Relaxed structures from a DFT study of CH3 adsorbed on Si-terminated PtSi(011) (axes b < a < c) precovered with 3.8 CH2CHCH2 per nm²

They can include metastable forms and reference structures, such as a clean host or a free molecule. Learned potentials proposed many of the starting structures, and made any amorphous part.

A slab (C19H33Pt48Si48), relaxed in rev-vdW-DF2 with the first 48 atoms held:
148
Lattice="13.2958 0 0 -5.9615 11.8844 0 0 0 25" pbc="T T F"
Si 6.135 1.099 6
Si 12.101 1.52 6
Si 1.321 4.07 6
Si 7.286 4.491 6
Si -3.494 7.041 6
Si 2.472 7.462 6
Si 4.988 10.012 6
Si -2.342 10.433 6
Pt 3.877 0.831 6.859
Pt 8.06 2.352 6.859
Pt -0.938 3.802 6.859
Pt 3.245 5.323 6.859
Pt 7.544 6.773 6.859
Pt -1.569 8.294 6.859
Pt 2.729 9.744 6.859
Pt 6.912 11.265 6.859
Pt 10.164 0.376 7.21
Pt 1.167 1.826 7.21
Pt 5.35 3.347 7.21
Pt 9.648 4.797 7.21
Pt 0.535 6.318 7.21
Pt 4.834 7.768 7.21
Pt -4.279 9.289 7.21
Pt 0.019 10.739 7.21
Si 7.906 0.108 8.069
Si 10.422 2.658 8.069
Si 3.091 3.079 8.069
Si 5.607 5.629 8.069
Si -1.723 6.051 8.069
Si 0.793 8.601 8.069
Si 6.758 9.022 8.069
Si -4.021 11.572 8.069
Si 4.608 0.151 9.099
Si 7.124 2.701 9.099
Si -0.206 3.122 9.099
Si 2.31 5.672 9.099
Si 8.275 6.093 9.099
Si -2.505 8.643 9.099
Si 3.461 9.065 9.099
Si 5.977 11.615 9.099
Pt 0.567 0.984 9.958
Pt 4.866 2.433 9.958
Pt 9.049 3.955 9.958
Pt 0.051 5.405 9.958
Pt 4.234 6.926 9.958
Pt 8.533 8.376 9.958
Pt -0.58 9.897 9.958
Pt 3.719 11.347 9.958
Pt 6.939 0.471 10.268
Pt 11.184 1.957 10.258
Pt 2.119 3.442 10.28
Pt 6.364 4.925 10.251
Pt -2.688 6.409 10.267
Pt 1.552 7.897 10.261
Pt 5.787 9.378 10.251
Pt -3.269 10.873 10.255
Si 2.844 1.298 11.078
Si 8.941 1.643 11.077
Si -1.959 4.263 11.083
Si 4.12 4.614 11.083
Si 6.532 7.227 11.082
Si -0.687 7.58 11.082
Si 1.705 10.208 11.08
Si 7.77 10.569 11.09
Si -0.439 1.178 12.304
Si 5.516 1.625 12.281
Si 8.05 4.164 12.297
Si 0.693 4.572 12.306
Si 3.202 7.103 12.296
Si 9.2 7.546 12.273
Si -1.569 10.089 12.289
Si 4.345 10.531 12.299
Pt 10.499 0.964 13.031
Pt 5.712 3.941 13.03
Pt 0.874 6.885 13.049
Pt 5.19 8.302 12.988
Pt -3.918 9.863 13.007
Pt 3.586 0.393 13.141
Pt 1.541 2.364 13.106
Pt 10.032 5.354 13.051
Pt 0.393 11.305 13.06
Pt 7.811 1.871 13.155
Pt -1.252 3.356 13.166
Pt 3 4.816 13.176
Pt 7.254 6.352 13.193
Pt -1.801 7.803 13.171
Pt 2.404 9.296 13.158
Pt 6.638 10.766 13.214
Si 1.326 0.106 14.09
Si 3.838 2.7 14.117
Si 9.759 3.117 14.117
Si -1.018 5.656 14.137
Si 4.957 6.084 14.099
Si 7.5 8.644 14.082
Si 0.139 9.062 14.125
Si 2.646 11.613 14.114
C 6.859 10.647 15.536
H 5.822 10.835 15.83
C -5.475 11.792 15.801
H 4.614 1.275 15.939
C 4.302 2.335 15.947
H 0.711 3.737 15.894
H 7.315 4.114 15.944
C 7.35 9.248 15.881
H -0.065 0.845 15.988
C 9.364 3.314 15.986
C -0.623 5.483 16.011
C 4.703 6.192 15.992
C -0.167 9.221 16.011
H -2.369 9.337 16.02
C 2.991 11.402 15.965
H 2.512 6.303 16.111
H 5.187 2.936 16.213
H 0.168 6.236 16.176
H 3.265 10.361 16.19
H 9.777 0.177 16.277
H 9.036 2.317 16.323
C 8.331 4.341 16.291
H 4.76 5.137 16.316
H 5.575 6.718 16.415
H -0.098 8.186 16.388
H 6.583 8.669 16.417
C -1.468 9.828 16.412
H 0.68 9.784 16.435
H 10.323 3.541 16.476
C -0.129 4.15 16.465
C 3.427 6.8 16.457
H 8.291 9.228 16.453
H 2.092 11.666 16.545
H -1.511 5.806 16.582
H -4.779 11.605 16.636
H 2.251 2.006 16.681
C 3.174 2.561 16.893
C 8.559 5.509 16.902
H 7.756 6.226 17.081
H 9.556 5.794 17.247
C 3.332 7.879 17.242
C -1.595 10.909 17.188
C -0.61 3.465 17.508
H -2.572 11.312 17.459
H 2.365 8.271 17.558
H 4.222 8.397 17.612
H -0.722 11.428 17.594
H -0.188 2.501 17.8
C 3.198 3.388 17.944
H -1.431 3.847 18.121
H 4.094 3.958 18.203
H 2.323 3.525 18.579

A slab (C19H33Pt48Si48), relaxed in rev-vdW-DF2 with the first 48 atoms held:
148
Lattice="13.2958 0 0 -5.9615 11.8844 0 0 0 25" pbc="T T F"
Si 6.135 1.099 6
Si 12.101 1.52 6
Si 1.321 4.07 6
Si 7.286 4.491 6
Si -3.494 7.041 6
Si 2.472 7.462 6
Si 4.988 10.012 6
Si -2.342 10.433 6
Pt 3.877 0.831 6.859
Pt 8.06 2.352 6.859
Pt -0.938 3.802 6.859
Pt 3.245 5.323 6.859
Pt 7.544 6.773 6.859
Pt -1.569 8.294 6.859
Pt 2.729 9.744 6.859
Pt 6.912 11.265 6.859
Pt 10.164 0.376 7.21
Pt 1.167 1.826 7.21
Pt 5.35 3.347 7.21
Pt 9.648 4.797 7.21
Pt 0.535 6.318 7.21
Pt 4.834 7.768 7.21
Pt -4.279 9.289 7.21
Pt 0.019 10.739 7.21
Si 7.906 0.108 8.069
Si 10.422 2.658 8.069
Si 3.091 3.079 8.069
Si 5.607 5.629 8.069
Si -1.723 6.051 8.069
Si 0.793 8.601 8.069
Si 6.758 9.022 8.069
Si -4.021 11.572 8.069
Si 4.608 0.151 9.099
Si 7.124 2.701 9.099
Si -0.206 3.122 9.099
Si 2.31 5.672 9.099
Si 8.275 6.093 9.099
Si -2.505 8.643 9.099
Si 3.461 9.065 9.099
Si 5.977 11.615 9.099
Pt 0.567 0.984 9.958
Pt 4.866 2.433 9.958
Pt 9.049 3.955 9.958
Pt 0.051 5.405 9.958
Pt 4.234 6.926 9.958
Pt 8.533 8.376 9.958
Pt -0.58 9.897 9.958
Pt 3.719 11.347 9.958
Pt 6.939 0.471 10.268
Pt 11.184 1.957 10.258
Pt 2.119 3.441 10.281
Pt 6.364 4.925 10.251
Pt -2.688 6.409 10.267
Pt 1.552 7.897 10.26
Pt 5.787 9.378 10.251
Pt -3.269 10.873 10.256
Si 2.844 1.298 11.078
Si 8.941 1.643 11.077
Si -1.959 4.263 11.084
Si 4.12 4.614 11.083
Si 6.532 7.227 11.082
Si -0.687 7.58 11.082
Si 1.705 10.208 11.08
Si 7.77 10.569 11.09
Si -0.439 1.178 12.305
Si 5.516 1.625 12.281
Si 8.051 4.164 12.297
Si 0.693 4.572 12.306
Si 3.202 7.103 12.296
Si 9.2 7.546 12.273
Si -1.569 10.088 12.29
Si 4.345 10.531 12.299
Pt 10.499 0.964 13.031
Pt 5.712 3.941 13.03
Pt 0.875 6.885 13.048
Pt 5.19 8.302 12.988
Pt -3.918 9.863 13.007
Pt 3.586 0.392 13.141
Pt 1.541 2.364 13.106
Pt 10.032 5.354 13.053
Pt 0.393 11.305 13.061
Pt 7.811 1.871 13.153
Pt -1.252 3.356 13.167
Pt 3 4.816 13.176
Pt 7.254 6.352 13.193
Pt -1.8 7.802 13.172
Pt 2.405 9.295 13.157
Pt 6.638 10.766 13.214
Si 1.326 0.106 14.09
Si 3.838 2.7 14.117
Si 9.758 3.116 14.119
Si -1.017 5.655 14.138
Si 4.957 6.084 14.099
Si 7.5 8.643 14.081
Si 0.14 9.061 14.125
Si 2.646 11.613 14.113
C 6.859 10.647 15.536
H 5.822 10.836 15.83
C -5.474 11.79 15.802
H 4.618 1.277 15.94
C 4.303 2.336 15.948
H 0.69 3.713 15.893
H 7.324 4.162 15.926
C 7.348 9.246 15.88
H -0.062 0.843 15.991
C 9.352 3.31 15.985
C -0.616 5.48 16.011
C 4.699 6.191 15.992
C -0.163 9.216 16.012
H -2.365 9.34 16.025
C 2.995 11.402 15.964
H 2.513 6.375 16.091
H 5.186 2.94 16.215
H 0.188 6.22 16.171
H 3.288 10.365 16.184
H 9.769 0.191 16.278
H 8.996 2.319 16.311
C 8.34 4.359 16.289
H 4.72 5.133 16.309
H 5.586 6.685 16.422
H -0.1 8.179 16.386
H 6.579 8.667 16.414
C -1.462 9.828 16.414
H 0.687 9.773 16.437
H 10.313 3.511 16.486
C -0.141 4.14 16.466
C 3.44 6.836 16.454
H 8.287 9.225 16.455
H 2.092 11.647 16.545
H -1.496 5.817 16.585
H -4.777 11.601 16.636
H 2.252 2.003 16.679
C 3.173 2.559 16.892
C 8.588 5.512 16.922
H 7.8 6.246 17.099
C -1.584 10.91 17.19
H 9.586 5.766 17.287
C 3.373 7.905 17.254
C -0.628 3.466 17.513
H -2.559 11.318 17.461
H 2.416 8.323 17.568
H 4.275 8.388 17.642
H -0.708 11.427 17.594
H -0.221 2.496 17.807
C 3.193 3.386 17.943
H -1.44 3.863 18.129
H 4.086 3.959 18.205
H 2.316 3.521 18.577

A slab (C19H33Pt48Si48), relaxed in rev-vdW-DF2 with the first 48 atoms held:
148
Lattice="13.2958 0 0 -5.9615 11.8844 0 0 0 25" pbc="T T F"
Si 6.135 1.099 6
Si 12.101 1.52 6
Si 1.321 4.07 6
Si 7.286 4.491 6
Si -3.494 7.041 6
Si 2.472 7.462 6
Si 4.988 10.012 6
Si -2.342 10.433 6
Pt 3.877 0.831 6.859
Pt 8.06 2.352 6.859
Pt -0.938 3.802 6.859
Pt 3.245 5.323 6.859
Pt 7.544 6.773 6.859
Pt -1.569 8.294 6.859
Pt 2.729 9.744 6.859
Pt 6.912 11.265 6.859
Pt 10.164 0.376 7.21
Pt 1.167 1.826 7.21
Pt 5.35 3.347 7.21
Pt 9.648 4.797 7.21
Pt 0.535 6.318 7.21
Pt 4.834 7.768 7.21
Pt -4.279 9.289 7.21
Pt 0.019 10.739 7.21
Si 7.906 0.108 8.069
Si 10.422 2.658 8.069
Si 3.091 3.079 8.069
Si 5.607 5.629 8.069
Si -1.723 6.051 8.069
Si 0.793 8.601 8.069
Si 6.758 9.022 8.069
Si -4.021 11.572 8.069
Si 4.608 0.151 9.099
Si 7.124 2.701 9.099
Si -0.206 3.122 9.099
Si 2.31 5.672 9.099
Si 8.275 6.093 9.099
Si -2.505 8.643 9.099
Si 3.461 9.065 9.099
Si 5.977 11.615 9.099
Pt 0.567 0.984 9.958
Pt 4.866 2.433 9.958
Pt 9.049 3.955 9.958
Pt 0.051 5.405 9.958
Pt 4.234 6.926 9.958
Pt 8.533 8.376 9.958
Pt -0.58 9.897 9.958
Pt 3.719 11.347 9.958
Pt 6.939 0.471 10.268
Pt 11.184 1.957 10.258
Pt 2.12 3.441 10.281
Pt 6.364 4.925 10.251
Pt -2.688 6.409 10.267
Pt 1.552 7.897 10.26
Pt 5.787 9.378 10.251
Pt -3.268 10.873 10.256
Si 2.844 1.298 11.078
Si 8.941 1.643 11.076
Si -1.959 4.263 11.084
Si 4.12 4.614 11.083
Si 6.532 7.227 11.082
Si -0.687 7.58 11.082
Si 1.705 10.208 11.08
Si 7.77 10.569 11.09
Si -0.439 1.178 12.305
Si 5.516 1.625 12.281
Si 8.051 4.164 12.297
Si 0.693 4.572 12.306
Si 3.202 7.103 12.296
Si 9.201 7.546 12.273
Si -1.568 10.089 12.29
Si 4.345 10.531 12.299
Pt 10.499 0.964 13.031
Pt 5.712 3.941 13.031
Pt 0.875 6.885 13.048
Pt 5.191 8.302 12.988
Pt -3.917 9.863 13.007
Pt 3.586 0.393 13.142
Pt 1.541 2.364 13.107
Pt 10.032 5.354 13.053
Pt 0.393 11.304 13.061
Pt 7.811 1.87 13.153
Pt -1.252 3.356 13.167
Pt 3 4.817 13.176
Pt 7.254 6.352 13.192
Pt -1.8 7.802 13.172
Pt 2.405 9.296 13.157
Pt 6.638 10.766 13.214
Si 1.326 0.106 14.091
Si 3.838 2.7 14.118
Si 9.757 3.116 14.119
Si -1.017 5.655 14.138
Si 4.958 6.084 14.099
Si 7.501 8.643 14.081
Si 0.141 9.06 14.125
Si 2.647 11.613 14.113
C 6.859 10.646 15.536
H 5.822 10.836 15.83
C -5.473 11.79 15.802
H 4.616 1.281 15.945
C 4.298 2.339 15.95
H 0.659 3.689 15.898
H 7.332 4.193 15.916
C 7.348 9.246 15.88
H -0.061 0.842 15.993
C 9.345 3.308 15.984
C -0.612 5.481 16.011
C 4.703 6.19 15.992
C -0.158 9.212 16.012
H -2.36 9.335 16.032
C 2.998 11.403 15.963
H 2.52 6.405 16.092
H 5.178 2.946 16.22
H 0.208 6.207 16.163
H 3.303 10.369 16.181
H 9.764 0.2 16.279
H 8.97 2.32 16.302
C 8.348 4.372 16.288
H 4.709 5.132 16.307
H 5.598 6.671 16.423
H -0.094 8.174 16.385
H 6.578 8.667 16.413
C -1.456 9.824 16.418
H 0.693 9.768 16.436
H 10.305 3.489 16.492
C -0.162 4.136 16.472
C 3.453 6.851 16.456
H 8.286 9.225 16.455
H 2.092 11.635 16.545
H -1.483 5.84 16.585
H -4.776 11.599 16.636
H 2.245 1.997 16.672
C 3.162 2.559 16.888
C 8.611 5.516 16.93
H 7.834 6.262 17.106
C -1.576 10.908 17.19
H 9.611 5.751 17.304
C 3.401 7.918 17.26
C -0.659 3.477 17.524
H -2.551 11.316 17.464
H 2.448 8.349 17.574
H 4.308 8.388 17.649
H -0.7 11.427 17.59
H -0.27 2.501 17.822
C 3.172 3.391 17.936
H -1.46 3.894 18.141
H 4.06 3.971 18.2
H 2.291 3.523 18.564

A slab (C19H33Pt48Si48), relaxed in rev-vdW-DF2 with the first 48 atoms held:
148
Lattice="13.2958 0 0 -5.9615 11.8844 0 0 0 25" pbc="T T F"
Si 6.135 1.099 6
Si 12.101 1.52 6
Si 1.321 4.07 6
Si 7.286 4.491 6
Si -3.494 7.041 6
Si 2.472 7.462 6
Si 4.988 10.012 6
Si -2.342 10.433 6
Pt 3.877 0.831 6.859
Pt 8.06 2.352 6.859
Pt -0.938 3.802 6.859
Pt 3.245 5.323 6.859
Pt 7.544 6.773 6.859
Pt -1.569 8.294 6.859
Pt 2.729 9.744 6.859
Pt 6.912 11.265 6.859
Pt 10.164 0.376 7.21
Pt 1.167 1.826 7.21
Pt 5.35 3.347 7.21
Pt 9.648 4.797 7.21
Pt 0.535 6.318 7.21
Pt 4.834 7.768 7.21
Pt -4.279 9.289 7.21
Pt 0.019 10.739 7.21
Si 7.906 0.108 8.069
Si 10.422 2.658 8.069
Si 3.091 3.079 8.069
Si 5.607 5.629 8.069
Si -1.723 6.051 8.069
Si 0.793 8.601 8.069
Si 6.758 9.022 8.069
Si -4.021 11.572 8.069
Si 4.608 0.151 9.099
Si 7.124 2.701 9.099
Si -0.206 3.122 9.099
Si 2.31 5.672 9.099
Si 8.275 6.093 9.099
Si -2.505 8.643 9.099
Si 3.461 9.065 9.099
Si 5.977 11.615 9.099
Pt 0.567 0.984 9.958
Pt 4.866 2.433 9.958
Pt 9.049 3.955 9.958
Pt 0.051 5.405 9.958
Pt 4.234 6.926 9.958
Pt 8.533 8.376 9.958
Pt -0.58 9.897 9.958
Pt 3.719 11.347 9.958
Pt 2.122 3.436 10.249
Pt 6.938 0.469 10.261
Pt 11.181 1.954 10.26
Pt 6.363 4.935 10.262
Pt -2.691 6.414 10.274
Pt 1.553 7.897 10.257
Pt 5.789 9.383 10.28
Pt -3.265 10.866 10.253
Si 2.867 1.282 11.084
Si 8.94 1.64 11.074
Si -1.963 4.267 11.081
Si 4.107 4.624 11.088
Si 6.511 7.241 11.087
Si -0.691 7.587 11.083
Si 1.706 10.206 11.073
Si 7.789 10.553 11.087
Si -0.466 1.159 12.292
Si 5.529 1.607 12.276
Si 8.057 4.15 12.294
Si 0.674 4.59 12.296
Si 3.232 7.113 12.3
Si 9.182 7.567 12.287
Si -1.581 10.111 12.301
Si 4.368 10.512 12.3
Pt 10.505 0.942 13.043
Pt 1.521 2.36 12.973
Pt 5.707 3.923 13.019
Pt 0.871 6.906 13.031
Pt -3.92 9.883 13.044
Pt 0.41 11.297 13.04
Pt 10.017 5.362 13.079
Pt 5.206 8.303 13.106
Pt 2.423 9.293 13.145
Pt 3.585 0.41 13.199
Pt 7.827 1.859 13.159
Pt -1.262 3.355 13.156
Pt 2.965 4.819 13.202
Pt 7.251 6.335 13.159
Pt -1.818 7.825 13.168
Pt 6.668 10.758 13.179
Si 1.286 0.153 14.101
Si 3.826 2.7 14.079
Si 9.768 3.1 14.12
Si -1.021 5.684 14.113
Si 4.986 6.049 14.108
Si 7.499 8.634 14.122
Si 0.145 9.064 14.109
Si 2.661 11.595 14.123
C 3.144 4.696 15.514
H 2.1 4.869 15.795
C 4.09 5.847 15.793
C 3.645 3.303 15.871
C 1.006 0.342 15.987
H 12.119 0.632 16.017
C 9.485 3.19 16.011
C -0.759 5.474 16.003
H 3.539 6.789 15.956
H 8.828 7.666 15.954
C 7.964 8.35 15.964
C -0.118 9.289 15.993
C 3.027 11.33 15.967
H 8.243 5.008 16.123
H -0.666 4.383 16.162
H -2.261 9.725 16.215
H 3.154 10.259 16.186
H 3.959 11.843 16.244
H 0.206 5.922 16.296
H 1.899 0.837 16.403
C -0.24 1.031 16.426
H 9.442 2.155 16.384
H 2.881 2.718 16.404
H 4.585 3.293 16.442
H 10.411 3.642 16.405
H -2.897 5.847 16.422
H -0.258 8.273 16.393
H 8.312 9.319 16.354
H 0.832 9.689 16.382
C -1.266 10.163 16.358
H -4.949 11.188 16.364
C 8.295 3.966 16.462
H 2.205 11.729 16.582
H 4.758 5.67 16.653
H 6.685 6.735 16.73
C -1.888 6.045 16.802
C 6.825 7.821 16.761
C -1.16 11.425 16.791
H 5.773 0.025 16.919
H 3.92 0.136 17.031
C 7.31 3.482 17.225
C -0.281 2.068 17.27
H 6.473 4.108 17.538
C 5.958 8.57 17.453
H 6.056 9.658 17.502
H 7.312 2.447 17.577
H -1.228 2.511 17.585
H 0.63 2.497 17.698
C -1.765 6.779 17.913
H 5.125 8.123 17.998
H -0.788 7.018 18.341
H -2.642 7.164 18.436

A slab (C19H33Pt48Si48), relaxed in rev-vdW-DF2 with the first 48 atoms held:
148
Lattice="13.2958 0 0 -5.9615 11.8844 0 0 0 25" pbc="T T F"
Si 6.135 1.099 6
Si 12.101 1.52 6
Si 1.321 4.07 6
Si 7.286 4.491 6
Si -3.494 7.041 6
Si 2.472 7.462 6
Si 4.988 10.012 6
Si -2.342 10.433 6
Pt 3.877 0.831 6.859
Pt 8.06 2.352 6.859
Pt -0.938 3.802 6.859
Pt 3.245 5.323 6.859
Pt 7.544 6.773 6.859
Pt -1.569 8.294 6.859
Pt 2.729 9.744 6.859
Pt 6.912 11.265 6.859
Pt 10.164 0.376 7.21
Pt 1.167 1.826 7.21
Pt 5.35 3.347 7.21
Pt 9.648 4.797 7.21
Pt 0.535 6.318 7.21
Pt 4.834 7.768 7.21
Pt -4.279 9.289 7.21
Pt 0.019 10.739 7.21
Si 7.906 0.108 8.069
Si 10.422 2.658 8.069
Si 3.091 3.079 8.069
Si 5.607 5.629 8.069
Si -1.723 6.051 8.069
Si 0.793 8.601 8.069
Si 6.758 9.022 8.069
Si -4.021 11.572 8.069
Si 4.608 0.151 9.099
Si 7.124 2.701 9.099
Si -0.206 3.122 9.099
Si 2.31 5.672 9.099
Si 8.275 6.093 9.099
Si -2.505 8.643 9.099
Si 3.461 9.065 9.099
Si 5.977 11.615 9.099
Pt 0.567 0.984 9.958
Pt 4.866 2.433 9.958
Pt 9.049 3.955 9.958
Pt 0.051 5.405 9.958
Pt 4.234 6.926 9.958
Pt 8.533 8.376 9.958
Pt -0.58 9.897 9.958
Pt 3.719 11.347 9.958
Pt 6.939 0.469 10.261
Pt 11.182 1.955 10.259
Pt 2.122 3.435 10.251
Pt 6.363 4.936 10.262
Pt -2.691 6.414 10.275
Pt 1.552 7.896 10.259
Pt 5.788 9.382 10.277
Pt -3.264 10.866 10.251
Si 2.867 1.282 11.085
Si 8.941 1.64 11.074
Si -1.963 4.267 11.08
Si 4.106 4.625 11.089
Si 6.512 7.241 11.088
Si -0.691 7.586 11.086
Si 1.706 10.205 11.072
Si 7.789 10.554 11.082
Si -0.467 1.16 12.294
Si 5.529 1.609 12.274
Si 8.057 4.152 12.293
Si 0.674 4.587 12.297
Si 3.231 7.111 12.3
Si 9.184 7.565 12.288
Si -1.58 10.107 12.302
Si 4.365 10.514 12.299
Pt 10.502 0.944 13.04
Pt 1.52 2.357 12.98
Pt 5.707 3.927 13.016
Pt 0.872 6.901 13.038
Pt -3.92 9.881 13.035
Pt 0.41 11.297 13.037
Pt 10.017 5.362 13.079
Pt 5.205 8.305 13.102
Pt 2.421 9.292 13.145
Pt 3.587 0.408 13.199
Pt 7.824 1.861 13.157
Pt -1.264 3.353 13.156
Pt 2.966 4.818 13.205
Pt 7.253 6.339 13.164
Pt -1.815 7.822 13.173
Pt 6.666 10.756 13.171
Si 1.287 0.143 14.097
Si 3.829 2.699 14.078
Si 9.764 3.102 14.121
Si -1.021 5.677 14.118
Si 4.987 6.054 14.107
Si 7.495 8.639 14.123
Si 0.146 9.064 14.109
Si 2.659 11.596 14.12
C 3.156 4.693 15.515
H 2.113 4.847 15.807
C 4.084 5.861 15.789
C 3.69 3.311 15.871
H 3.52 6.797 15.935
C 1.06 0.318 15.993
C 9.459 3.198 16.007
C -0.771 5.442 16.01
H 8.866 7.805 15.986
C 7.941 8.407 15.976
C -0.116 9.307 15.993
C 3.042 11.34 15.962
H 8.296 5.068 16.114
H 9.909 0.018 16.23
H -0.723 4.347 16.159
H -2.264 9.689 16.25
H 3.226 10.276 16.174
H 6.299 11.562 16.224
H 1.691 1.159 16.319
H 0.207 5.854 16.312
C -1.28 10.165 16.343
H 9.359 2.164 16.371
H 4.654 3.325 16.398
H 10.402 3.598 16.421
H -2.898 5.859 16.438
H -0.232 8.295 16.409
H 8.181 9.407 16.368
H 0.828 9.735 16.368
H -4.442 11.28 16.394
C 12.963 0.477 16.494
H 2.963 2.725 16.453
C 8.302 4.025 16.453
H 6.738 6.691 16.635
H 2.205 11.692 16.584
H 4.747 5.703 16.656
C -1.205 11.453 16.7
H 5.715 0.09 16.772
C -1.884 6.045 16.809
C 6.846 7.774 16.759
H 3.863 0.151 16.929
C 12.531 1.512 17.221
C 7.298 3.584 17.217
H -0.095 2.328 17.507
H 6.491 4.247 17.534
C 5.985 8.429 17.547
H 11.5 1.577 17.572
H 7.256 2.55 17.57
H 6.058 9.509 17.698
C -1.74 6.792 17.908
H 5.186 7.908 18.076
H -0.756 7.016 18.329
H -2.606 7.2 18.433
